First-principles data

SnZrSe4 [I-4] / GGA-PBEsol / G_VRH: 6.35 GPa / Hill Young's modulus E_H: 16.49 GPa / second-order elastic constant C11: 18.08 GPa / second-order elastic constant C12: 7.09 GPa / second-order elastic constant C13: 14.42 GPa
L12 AuAg3 [Pm-3m] / GGA-PBE / formation enthalpy: 0.0 eV atom⁻¹
GaAl2PN2 [Cm] / PET-OMAD-S (machine-learned potential) / G_VRH: 78.55 GPa / Hill Young's modulus E_H: 197.6 GPa / Poisson's ratio (Voigt–Reuss–Hill average): 0.258 / empirical-model Hv: 11.86 GPa / polycrystalline P-wave velocity: 7.978 km s⁻¹ / v_t (polycrystal): 4.559 km s⁻¹
LuBSe3 [R-3c] / GGA-PBEsol / second-order elastic constant C13: 45.12 GPa / second-order elastic constant C33: 62.49 GPa / second-order elastic constant C44: 27.50 GPa / Poisson's ratio (Voigt–Reuss–Hill average): 0.323 / polycrystalline P-wave velocity: 3.957 km s⁻¹ / v_t (polycrystal): 2.023 km s⁻¹